compound & space group & case & functional & remark & result \\
\hline
tetragonal (P42/nmc) Hf0.5Zr0.5O2 doped with 6.25 at.% Sn (cation basis) & - & zero stress, one Hf15Zr15Sn2O64 special quasirandom structure (SQS) & r²SCAN+rVV10 & - & density 8.238 g/cm³; effective polar phonon frequency 159 cm-1 \\
dimolybdenum nitride (Mo2N) & I4_1/amd & oxygen atoms randomly occupying nitrogen lattice sites, c = 6.2/100 per lattice site, or 19% relative to N sites only & PBEsol & the perfect host distorts too; even the perfect host changes shape in PBEsol, so it may not keep this structure & density 9.63 g/cm³; volume change from the perfect crystal with as many sites (uncertain by 0.5 points or more) -0.3 % \\
polar orthorhombic (Pca21) ZrO2 with Ba on 3.12% of the cation sites and compensating vacancies on 1.56% of the O sites & - & (111) film at -2% biaxial strain, one quasi-random Zr31BaO63 cell & r²SCAN+rVV10 & - & density 6.176 g/cm³; effective polar phonon frequency 312 cm-1 \\
solid Zn(C7H9N)2(C2H3OS)2 (C7H9N has SMILES Cc1cncc(C)c1, C2H3OS has SMILES CC(=O)[S-]) & - & molecular solid crystallizing in P-1, primitive cell containing 2 formula units & rev-vdW-DF2 & - & density 1.453 g/cm³ \\
Hf0.5Zr0.5O2 with the monoclinic P21/c structure, Ba acceptors on 3.12% of the cation sublattice, O-site vacancies (1.56%) providing charge compensation & - & zero stress, one Zr16Hf15BaO63 special quasirandom structure (SQS) & r²SCAN+rVV10 & - & density 7.858 g/cm³; effective polar phonon frequency 340 cm-1 \\
solid Ba(C12H26O6)(hfac)2 (C12H26O6 has SMILES COCCOCCOCCOCCOCCOC) & - & molecular crystal, space group C2/c, 4 formula units per primitive cell & rev-vdW-DF2 & - & density 1.784 g/cm³; lattice constant along the unique axis 13.930 Å \\
polar orthorhombic HfO2 (space group 29) with cation-site Ca at 3.12% and compensating O vacancies on 1.56% of the O sublattice & - & zero stress, one Hf31CaO63 special quasirandom structure (SQS) & r²SCAN+rVV10 & - & density 10.264 g/cm³; effective polar phonon frequency 308 cm-1 \\
wurtzite GaN with Sc on 41.7% of the cation sites & - & (0001) film at -1% biaxial strain, one quasi-random Ga28Sc20N48 cell & r²SCAN+rVV10 & - & density 4.929 g/cm³; effective polar phonon frequency (perpendicular to c) 546 cm-1; effective polar phonon frequency (along c) 477 cm-1 \\
Hf0.5Zr0.5O2 with the monoclinic P21/c structure, Lu acceptors on 6.25% of the cation sublattice, O-site vacancies (1.56%) providing charge compensation & - & film constrained in plane to the (111) net of the polar phase, biaxially strained by +2%, own lowest-energy orientation, alloy modeled by one Hf15Zr15Lu2O63 SQS & r²SCAN+rVV10 & - & density 8.293 g/cm³; effective polar phonon frequency 338 cm-1 \\
Zr-doped wurtzite Al0.75Sc0.25N with Zr on 18.8% of cation sites and charge-compensating vacancies on 6.25% of cation sites & - & zero stress, one Al24Sc12Zr9N48 special quasirandom structure (SQS) & r²SCAN+rVV10 & - & density 3.907 g/cm³; effective polar phonon frequency (perpendicular to c) 575 cm-1; effective polar phonon frequency (along c) 321 cm-1 \\
solid Ga2(C3H7S)6 (C3H7S has SMILES CC(C)[S-]) & - & molecular crystal, space group P-1, 1 formula unit per primitive cell, hypothetical packing copied from the Al analogue, an ordered model of a disordered crystal & rev-vdW-DF2 & - & density 1.409 g/cm³ \\
monoclinic (P21/c) Hf0.5Zr0.5O2 with Y on 6.25% of the cation sites, Ge on 3.12% of the cation sites and compensating vacancies on 1.56% of the O sites & - & stress-free, one quasi-random Zr15Hf14Y2GeO63 cell & r²SCAN+rVV10 & - & density 7.596 g/cm³; effective polar phonon frequency 342 cm-1 \\
polar orthorhombic ZrO2 with Ti substituting for 6.25% of the cations & - & (111) thin film under -3% biaxial strain, one quasirandom Zr30Ti2O64 supercell & r²SCAN+rVV10 & - & density 6.178 g/cm³; effective polar phonon frequency 317 cm-1 \\
solid Sn(tBu)2(S2CNMe2)Cl & - & type: molecular crystal, space group: P21/c, Z (primitive): 4, model: ordered (actual crystal disordered) & rev-vdW-DF2 & - & density 1.609 g/cm³; lattice constant along the unique axis 15.650 Å \\
solid In(iPr-amd)3 & - & molecular crystal, space group R3, 1 formula unit per primitive cell, an ordered model of a disordered crystal & rev-vdW-DF2 & - & density 1.279 g/cm³; lattice constant a 15.756 Å; lattice constant c 9.754 Å; lowest optical phonon wavenumber at Γ 45 cm-1 \\
(Gd,Ce):ZrO2, tetragonal P42/nmc, 12.5% Gd plus 6.25% Ce cation-site substitution with compensating vacancies on 3.12% of O sites & - & zero stress, one Zr26Gd4Ce2O62 special quasirandom structure (SQS) & r²SCAN+rVV10 & the tetragonal cell is distorted, and is tetragonal only on average & density 6.411 g/cm³; effective polar phonon frequency 244 cm-1 \\
polar orthorhombic (Pca21) HfO2 with Al on 6.25% of the cation sites and compensating vacancies on 1.56% of the O sites & - & (111) film at 0% biaxial strain, one quasi-random Hf30Al2O63 cell & r²SCAN+rVV10 & - & density 10.149 g/cm³; effective polar phonon frequency 290 cm-1 \\
tetragonal (P42/nmc) phase of ZrO2 doped with Ni on 3.12% of cation sites, with 1.56% of the O sites vacant for charge compensation & - & zero stress, one Zr31NiO63 special quasirandom structure (SQS) & r²SCAN+rVV10 & - & density 6.050 g/cm³; effective polar phonon frequency 213 cm-1 \\
solid IrF6 & - & molecular crystal, space group Pnma, 4 formula units per primitive cell & rev-vdW-DF2 & - & density 4.980 g/cm³; shortest lattice constant 5.013 Å; middle lattice constant 8.624 Å; longest lattice constant 9.449 Å; lowest optical phonon wavenumber at Γ 25 cm-1 \\
AlN (wurtzite), Sc content 8.33% of cation sites & - & (0001) thin film under +2% biaxial strain, one quasirandom Al44Sc4N48 supercell & r²SCAN+rVV10 & - & density 3.230 g/cm³; effective polar phonon frequency (perpendicular to c) 630 cm-1; effective polar phonon frequency (along c) 558 cm-1 \\
tetragonal (P42/nmc) HfO2 with In on 12.5% of the cation sites and compensating vacancies on 3.12% of the O sites & - & stress-free, one quasi-random Hf28In4O62 cell & r²SCAN+rVV10 & the tetragonal cell is distorted, and is tetragonal only on average & density 10.125 g/cm³ \\
HfO2 with the monoclinic P21/c structure and dual cation substitution by La (6.25%) and Mo (3.12%) & - & zero stress, one Hf29La2MoO64 special quasirandom structure (SQS) & r²SCAN+rVV10 & - & density 9.766 g/cm³; effective polar phonon frequency 328 cm-1 \\
ZnO (wurtzite), Be content 8.33% of cation sites & - & (0001) thin film under -3% biaxial strain, one quasirandom Zn44Be4O48 supercell & r²SCAN+rVV10 & - & density 5.869 g/cm³; effective polar phonon frequency (perpendicular to c) 438 cm-1; effective polar phonon frequency (along c) 444 cm-1 \\
Zr-doped monoclinic HfO2 (P21/c, 75% of cation sites) with the dopants successively filling adjacent cation planes perpendicular to the a axis of the polar phase & - & no external stress, supercell composition Zr24Hf8O64 & r²SCAN+rVV10 & - & density 6.916 g/cm³; effective polar phonon frequency 349 cm-1 \\
La,Sc-codoped m-HfO2 (P21/c), 3.12% La and 3.12% Sc per cation site, compensating V_O on 1.56% of O sites & - & zero stress, one Hf30LaScO63 special quasirandom structure (SQS) & r²SCAN+rVV10 & - & density 9.847 g/cm³; effective polar phonon frequency 338 cm-1 \\
Al-doped wurtzite Zn0.67Mg0.33O with Al on 8.33% of cation sites and charge-compensating vacancies on 4.17% of cation sites & - & zero stress, one Zn26Mg16Al4O48 special quasirandom structure (SQS) & r²SCAN+rVV10 & - & density 4.471 g/cm³; effective polar phonon frequency (perpendicular to c) 443 cm-1; effective polar phonon frequency (along c) 384 cm-1 \\
polar orthorhombic (Pca21) HfO2 with Y on 6.25% of the cation sites and compensating vacancies on 1.56% of the O sites & - & (001) film at -3% biaxial strain, one quasi-random Hf30Y2O63 cell & r²SCAN+rVV10 & - & density 10.552 g/cm³; effective polar phonon frequency 329 cm-1 \\
tetragonal (P42/nmc) phase of ZrO2 doped with Mg on 6.25% of cation sites, with 3.12% of the O sites vacant for charge compensation & - & zero stress, one Zr30Mg2O62 special quasirandom structure (SQS) & r²SCAN+rVV10 & - & density 5.886 g/cm³; effective polar phonon frequency 226 cm-1 \\
amorphous Cu65Al35 & - & melt-quenched & PBEsol & one sample is partly crystalline; a learned potential made the glass & density 6.62 g/cm³ \\
solid Ga2(hmds)2(C7H17N2)2H2 (C7H17N2 has SMILES CN(C)CC(C)(C)C[NH-]) & - & molecular crystal, space group P21/c, 2 formula units per primitive cell & rev-vdW-DF2 & - & density 1.221 g/cm³; lattice constant along the unique axis 14.035 Å \\
tetragonal (P42/nmc) phase of ZrO2 doped with Ga on 6.25% of cation sites, with 1.56% of the O sites vacant for charge compensation & - & film constrained in plane to the (111) net of the polar phase, biaxially strained by 0%, own lowest-energy orientation, alloy modeled by one Zr30Ga2O63 SQS & r²SCAN+rVV10 & - & density 6.016 g/cm³; effective polar phonon frequency 221 cm-1 \\
wz-AlN:Mg,Ti with 8.33% Mg and 8.33% Ti as percentages of all cation sites & - & zero stress, one Al40Mg4Ti4N48 special quasirandom structure (SQS) & r²SCAN+rVV10 & - & density 3.306 g/cm³; effective polar phonon frequency (perpendicular to c) 650 cm-1; effective polar phonon frequency (along c) 567 cm-1 \\